[r2SCAN+rVV10] Al-on-Si substitution at the coincidence heterointerface of Pnma NiSi(010) and bilayer graphene (BLG), Si-site substitution (most open site), one solute atom every 1.13 nm², 4:21 lattice match of surface cells, rotated 12.6°, graphene under 2.4% and 1% strain (remark: not checked against measurements; an idealized interface, with no sites tried inside the graphene): segregation energy from a substitutional site in bulk NiSi (negative if bound) = -0.11 eV